{"compound": "clean ruthenium (0001) surface", "system": "reaction Ru(chd)(CO)3 → Ru(chd)(CO)2* + CO* (Ru(chd)(CO)3 = tricarbonyl(1,3-cyclohexadiene)ruthenium) at a full inhibitor layer of acetylacetone (enol) (bound by Hacac → C5H7O2* + ½ H2; 2.5 per nm²), 1.57 nm² cell", "method": "r²SCAN+rVV10", "remark": "the inhibitors move aside, over an unknown barrier", "smaller reactive Ru-C separation at the transition state [Å]": 1.89, "longer reacting Ru–C bond distance at the saddle point [Å]": 2.62}